r2SCAN+rVV10 gives the etch step (*GeH)(*Si)2Si(OH) + HF(g) + HF(g) → (*GeH)(*Si)2SiF + HF(g) + H2O(g) (HF replacing OH, with a second HF as the proton's relay) on (OH + H)/Si0.5Ge0.5(100) (one Si–OH and one Ge–H per dimer, alternate sides of the row) (scission of the 1.66 Å bond at the Si center initially coordinated by one O (1.66 Å), two Si (2.35, 2.36 Å) and one Ge (2.47 Å), 1.22 nm² cell) (remark: one random arrangement of the alloy) a lower limit on the imaginary-mode frequency νi at the saddle point of 224 cm⁻¹.
r2SCAN+rVV10 gives the etch step CF3I(g) → CF3 (on 1 Si) + I (on 1 Si) (CF3I breaking its C-I bond) on clean Si(100)-p(2×2) surface with buckled dimers (1.18 nm² slab model) (remark: so low a frequency is only rough) a lower limit on the imaginary-mode frequency νi at the saddle point of 117 cm⁻¹.
r2SCAN+rVV10 predicts that the etch step (*CH2)Si(CH3)3 + HF(g) + NH3(g) → *CH3 + NH3(g) + SiF(CH3)3(g) (HF breaking the last Si-C back bond, with NH3 as the proton's relay) on hydroxylated (101) face of α-cristobalite (SiO2) bearing 4.9 Q³ silanols per nm² (1.63 nm² slab model) (remark: the saddle covers only part of the step) has a lower limit on the imaginary-mode frequency νi at the saddle point of 1143 cm⁻¹.